First-principles data

wurtzite ZnSe (bands: hse06, direction: fastest, kelvin: 300, field: 100, length: 50) was studied in ensemble Monte Carlo (on r2SCAN's valleys corrected by HSE06), where its electron ⟨v⟩ over the first 50 nm travelled at F = 100 kV/cm equals 3.52 10⁷ cm/s and its electron mobility parallel to the electric field (Monte Carlo) equals 890 cm² V⁻¹ s⁻¹.

Within ensemble Monte Carlo (on r2SCAN's valleys corrected by HSE06), AgHg₂GaS₄ [I-42m] (bands: hse06, direction: fastest, kelvin: 300, field: 100, length: 50) is found to have an electron ⟨v⟩ over the first 50 nm travelled at F = 100 kV/cm of 3.21 10⁷ cm/s and an electron mobility parallel to the electric field (Monte Carlo) of 660 cm² V⁻¹ s⁻¹.

CdZn₃S₄ [P-43m] (bands: hse06, direction: fastest, kelvin: 300, field: 100, length: 50) was studied in ensemble Monte Carlo (on r2SCAN's valleys corrected by HSE06), where its electron ⟨v⟩ over the first 50 nm travelled at F = 100 kV/cm equals 2.18 10⁷ cm/s and its electron mobility parallel to the electric field (Monte Carlo) equals 500 cm² V⁻¹ s⁻¹.

Ca₃BN₃ [P4/mmm] (bands: hse06, direction: fastest, kelvin: 300, field: 100, length: 50) was studied in ensemble Monte Carlo (on r2SCAN's valleys corrected by HSE06), where its electron ⟨v⟩ over the first 50 nm travelled at F = 100 kV/cm equals 0.89 10⁷ cm/s and its electron mobility parallel to the electric field (Monte Carlo) equals 150 cm² V⁻¹ s⁻¹.